DFT results

formula & case & functional & remark & O 1s core ionization energy (relative to the vacuum level of the surface with no adsorbate, calibrated using one experimental peak) [eV] & O 1s binding energy shift relative to the substrate peak [eV] \\
\hline
HfO$_2$($\bar{1}$11) (monoclinic, hydroxylated, 2.3 terminal OH nm⁻² + 2.3 bridging OH nm⁻²) & surface O atom (bonded to 3 Hf, and to Co of the adsorbate; 1.2 Å below the adsorbate-free surface's top heavy atom) beside the adsorbed product of the step Co(CO)3(NO) → Co(CO)2(NO)* + CO, coverage 0.76 × 10¹⁴ cm⁻² & HSE06 ΔSCF on r2SCAN+rVV10 geometries & its lab check passed, but had no case like this; the product may have lower forms; less sure, as electrons probably drifted into a level that the hole pulls down & 535.63 & 0.43 \\
(101)-oriented α-cristobalite SiO$_2$ with a single-silanol surface concentration of 4.9 × 10¹⁴ cm⁻² & O atom (in C10H24N3O3W; bonded to 2 O) of the adsorbed product of the step O-W(NtBu)2(NMe2)* + O3 → O-W(NtBu)2(NMeCH2-OOOH)* (earlier: W(NtBu)2(NMe2)2 binds at O-H and loses NMe2 as HNMe2), coverage 0.61 × 10¹⁴ cm⁻² & PBEsol ΔSCF on r2SCAN+rVV10 geometries & its lab check passed, but had no case like this; the product may have lower forms; less sure, as electrons probably drifted into a level that the hole pulls down & 540.86 & 2.92 \\